Q: What does PBE give for a neutral Cs vacancy defect (site 3 of 3) in rhombohedral CsMnCl₃ (cesium manganese trichloride) (R3m) (30-atom cell, from the pure elements) (remark: doubtful: it includes the strain energy of another functional's geometry)?
A: The defect formation energy is 4.0 eV.

Task: estimate the rVV10 result for a neutral B vacancy defect (site 2 of 2) in hexagonal BN (boron nitride) (P6̄m2) (48-atom cell, N-rich).
Answer: defect formation energy 7.1 eV

Task: estimate the PET-OMat-S (machine-learned potential) result for a neutral Sb vacancy defect in half-Heusler NiMnSb (24-atom cell, from the pure elements).
Answer: defect formation energy 3.7 eV

Task: estimate the LAK result for a neutral native O interstitial in rhombohedral Sc₂InAlO₆ (R3) (40-atom cell, from the pure elements) (remark: doubtful: it includes the strain energy of another functional's geometry).
Answer: defect formation energy 1.9 eV

Task: estimate the PET-OMat-S (machine-learned potential) result for a neutral C vacancy defect (site 2 of 3) in rhombohedral HfZr₃C₃N (R3m) (32-atom cell, from the pure elements).
Answer: defect formation energy 1.7 eV

Task: estimate the LDA result for a neutral C-on-Si antisite in Si2GeC (P-4m2) (32-atom cell, from the pure elements).
Answer: defect formation energy 2.7 eV

Task: estimate the PBE result for a neutral Lu vacancy defect in rock-salt lutetium monosulfide (32-atom cell, Lu-rich).
Answer: defect formation energy 0.2 eV

Q: What does PBE+D3(BJ) give for a neutral Ti vacancy defect in α-titanium(III) chloride (R3̄) (32-atom cell, Ti-rich)?
A: The defect formation energy is 2.7 eV.

Task: estimate the LAK result for a neutral Sn-on-Ge antisite defect in zinc-blende Sn₀.₅Ge₀.₅ (32-atom cell, Sn-rich) (remark: doubtful: it includes the strain energy of another functional's geometry).
Answer: defect formation energy 0.3 eV

Task: estimate the SevenNet-l3i5 (machine-learned potential) result for a neutral native S interstitial in cubic FeCr₂S₄ (iron chromium sulfide) (Fd3̄m) (28-atom cell, from the pure elements).
Answer: defect formation energy 0.6 eV

Task: estimate the PET-OMAD-S (machine-learned potential) result for a neutral Al vacancy defect in a sheet of AlSb (aluminum antimonide) (36-atom cell, Al-rich).
Answer: defect formation energy 0.1 eV

Task: estimate the r²SCAN result for a neutral Ga vacancy defect (site 2 of 3) in triclinic ordered Ga₀.₅Al₀.₅As (P1) (24-atom cell, from the pure elements) (remark: doubtful: it includes the strain energy of another functional's geometry).
Answer: defect formation energy 3.6 eV

Q: What does PBE give for a neutral Al-on-C antisite defect in Nb₂AlC MAX phase (P6₃/mmc) (32-atom cell, from the pure elements) (remark: doubtful: it includes the strain energy of another functional's geometry)?
A: The defect formation energy is 6.1 eV.

Task: estimate the r²SCAN result for a neutral N vacancy defect in ε-dititanium nitride (P4₂/mnm) (24-atom cell, Ti-rich).
Answer: defect formation energy 0.2 eV

Task: estimate the PBE result for a neutral S vacancy defect (site 1 of 3) in trigonal TaWS₃Se (P3m1) (24-atom cell, from the pure elements) (remark: doubtful: it includes the strain energy of another functional's geometry).
Answer: defect formation energy 3.3 eV

Task: estimate the PBEsol result for the neutral H interstitial in trigonal Cd₅HgS₅Se (P31m) (36-atom cell, from the pure elements).
Answer: defect formation energy 1.2 eV

Q: What does r²SCAN give for a neutral Ca vacancy in KCaCO3F (P-6m2) (28-atom cell, from the pure elements)?
A: The defect formation energy is 11.1 eV.

Q: What does PBEsol give for a neutral O vacancy defect (next to 2 Ti and 1 Zr) in orthorhombic ordered Zr₀.₅Ti₀.₅O₂ (Pmc2₁) (24-atom cell, from the pure elements)?
A: The defect formation energy is 5.6 eV.

Task: estimate the PW91 result for a neutral Al-on-Sc antisite defect (site 3 of 3) in rhombohedral Sc₃InAlN₅ (R3m) (30-atom cell, from the pure elements) (remark: doubtful: it includes the strain energy of another functional's geometry).
Answer: defect formation energy 2.1 eV

Q: What does LDA give for a neutral O vacancy (site 2 of 6) in InAlGa2O6 (Cm) (30-atom cell, from the pure elements) (remark: doubtful: it includes the strain energy of another functional's geometry)?
A: The defect formation energy is 3.4 eV.

Q: What does PET-OMat-S (machine-learned potential) give for a neutral Ge vacancy defect in monoclinic PdNiGeSi (P2₁/m) (32-atom cell, from the pure elements)?
A: The defect formation energy is 1.2 eV.

Q: What does MACE-MPA-0 (machine-learned potential) give for a neutral Sb vacancy defect in rhombohedral ordered AlAs₀.₅Sb₀.₅ (R3m) (28-atom cell, from the pure elements)?
A: The defect formation energy is 2.4 eV.

Task: estimate the LDA result for the neutral B interstitial in Zr₂InC MAX phase (32-atom cell, from the pure elements) (remark: doubtful: it includes the strain energy of another functional's geometry).
Answer: defect formation energy 1.4 eV

Q: What does PBE give for a neutral Cu interstitial in Al2Cu (P-3m1) (under +2% of biaxial strain in the (0001) plane ({111} on the underlying cubic axes), 27-atom cell, Al-rich) (remark: doubtful: it includes the strain energy of another functional's geometry)?
A: The defect formation energy is 1.9 eV.

Task: estimate the PBEsol result for a neutral As vacancy defect (next to 3 Al and 1 Ga) in trigonal GaAlNAs (P3m1) (32-atom cell, from the pure elements).
Answer: defect formation energy 1.3 eV

Task: estimate the PET-OMat-S (machine-learned potential) result for a neutral Pb vacancy defect in tetragonal Pt₅InPb (P4/mmm) (28-atom cell, from the pure elements).
Answer: defect formation energy 3.2 eV

Q: What does SevenNet-l3i5+D3(BJ) (machine-learned potential) give for the neutral F interstitial in orthorhombic Li₂AgCl₃ (Immm) (30-atom cell, from the pure elements)?
A: The defect formation energy is -1.8 eV.

Q: What does PBE give for a neutral native Al interstitial in zinc-blende aluminum arsenide (32-atom cell, As-rich)?
A: The defect formation energy is 4.6 eV.

Q: What does RPBE give for a neutral O vacancy (site 2 of 3) in SiO2 (I-4m2) (30-atom cell, O-rich) (remark: doubtful: it includes the strain energy of another functional's geometry)?
A: The defect formation energy is 4.8 eV.

Task: estimate the SevenNet-0 (machine-learned potential) result for a neutral Ag-on-Al antisite defect (next to 12 Al) in tetragonal AlAg (P4/mmm) (24-atom cell, Ag-rich).
Answer: defect formation energy -0.1 eV

Task: estimate the PET-OMAD-S (machine-learned potential) result for a neutral Sc-on-Hf antisite defect (site 2 of 3) in tetragonal ScHf₃Al₁₂ (P4mm) (32-atom cell, from the pure elements).
Answer: defect formation energy -0.2 eV

Task: estimate the PET-MAD-S 1.6 (machine-learned potential) result for a neutral Ge-on-vanadium antisite defect in Cr3Si-type V₃Ge (32-atom cell, V-rich).
Answer: defect formation energy 2.3 eV